Calculated properties

[DFT-PBE] tetragonal zirconium titanium nitride ZrTiN₂ (P4/mmm): density of states within about 0.2 eV of the Fermi level = 0.409 states/eV per atom, mean Fermi velocity = 7.403 10⁵ m/s
[DFT-PBEsol] orthorhombic Mn-Au-Al compound Mn₂AuAl (Pmmm), (110) surface, 4.5 Å film: density of states within about 0.2 eV of the Fermi level = 0.959 states/eV per atom, spin polarisation near the Fermi level = -52.26 %, largest spin moment on one atom = 3.482 μB